- LaRu2Al2B (P4/mmm), Cu substituting for Ru, 1 in 8: GGA-PBEsol near-Fermi-level density of states (DOS, window half-width ≈ 0.4 eV) 0.472 states/eV per atom
- ordered TlSe0.25S0.75 (Fmm2): GGA-PBEsol maximum zone-centre vibrational frequency of the computational cell 282.8 cm-1, TlSe–TlS mixing energy (I4/mcm endmembers as reference) 3.205 meV/atom
- palladium selenite (P2_1/m), 2D form, 2-layer slab: optB88-vdW (remark: doubtful) m_e* 2.19 m_e
- NbHfC2 (P-6m2): GGA-PBE Debye temperature from elastic wave velocities 550.0 K
- Nb4Zr3HfN8 (P-6m2): PET-MAD-S 1.6 (machine-learned potential) C44 160.7 GPa, maximum zone-centre vibrational frequency of the computational cell 669.3 cm-1, HfNbN2–ZrNbN2 mixing energy (P-6m2 endmembers as reference) -0.827 meV/atom, Hill-averaged Poisson ratio 0.208, longitudinal sound velocity v_l (polycrystalline) 7.444 km s⁻¹, polycrystalline shear wave velocity 4.521 km s⁻¹
- Mg2CaSb2(10-11) surface (P-3m1), 10.6 Å thick film: HSE calculated direct band gap 1.745 eV
- Mo2WSi6 (C222), neutral Mo vacancy (V_Mo), pure-element reservoirs, 36-atom supercell: LDA (remark: doubtful: it includes the strain energy of another functional's geometry) E_f 3.10 eV
- Si5C (Imm2), neutral C on the Si site (C_Si) (next to 2 C), calculated in a cell of 30 atoms: LDA near-Fermi-level density of states (DOS, window half-width ≈ 0.4 eV) 0.099 states/eV per atom
- CdZnNa4S4(0 0 1) surface (I222), 16.3 Å thick film: LDA VBM depth below vacuum 4.94 eV
- Pt3S2Se4 (P3m1), neutral S vacancy (site 1 of 2), 36-atom cell: PBE+D3(BJ) mean outward NN displacement Δr around the defect 0.043 Å, largest displacement of a host atom 0.181 Å
- HgCdSeTe (P3m1): WC calculated bandgap energy 0.00 eV
- CoSbS (P213): HSE calculated maximum gap around the Fermi energy 1.444 eV, calculated E_LUMO − E_HOMO 1.444 eV; vs measured: CoSbS (Pbca): band gap = 0.69 eV (thermal gap from high-temperature resistivity, Arrhenius fit of resistivity)
- ordered Cd0.6Zn0.4O (R-3m), neutral Cd vacancy (V_Cd) (site 1 of 2), calculated in a cell of 30 atoms: GGA-PBEsol mean outward NN displacement Δr around the defect 0.160 Å, largest displacement of a host atom 0.165 Å
- Al2Ga3As2Sb3(0 1 0) surface (Cm), 8.4 Å thick film: MACE-MPA-0 (machine-learned potential) surface energy γ 0.47 J m⁻²
- InBi2SbTe6, Pb atom occupying a Bi lattice site (Pb_Bi) (site 2 of 2) in a sheet, 1/4 substitution: GGA-PBE calculated maximum gap around the Fermi energy 0.385 eV, calculated E_LUMO − E_HOMO 0.000 eV
- NiMnSeTe(11-20) surface (P3m1), 5.8 Å thick film: GGA-PBEsol (remark: doubtful) near-Fermi-level density of states (DOS, window half-width ≈ 0.2 eV) 0.591 states/eV per atom, near-E_F spin polarization 24.07 %